We ran HSE06 on a Re atom occupying an Al lattice site in sapphire (Al2O3) (net spin moment: 2 μB for charge +2, 3 μB for charge +1) and found that its transition level above valence band (+2/+1) is 1.97 eV and its transition level below conduction band (+2/+1) is 6.14 eV.